At the GGA-PBEsol level, a freestanding sheet of ZrSeTe (+1% uniaxial strain in its plane, at right angles to a shortest lattice vector) shows a density of states within about 0.2 eV of the Fermi energy of 0.261 states/eV per atom, a strain energy of 0.213 meV atom⁻¹ and a uniaxial stress (tension positive) of 0.424 N/m.
According to LAK, CsKCr4As4 (space group C2/m) (at 1 GPa) has a density of states within about 0.2 eV of the Fermi energy of 0.337 states/eV per atom.
At the GGA-PBE level, HgPdSi2 (space group Cmcm, no. 63) shows a density of states within about 0.2 eV of the Fermi energy of 0.462 states/eV per atom.
At the GGA-PBEsol level, SbFeO3 (space group R3c) (remark: not the ground state) shows a density of states within about 0.2 eV of the Fermi energy of 0.525 states/eV per atom and a spin polarization around the Fermi energy of -45.60 %.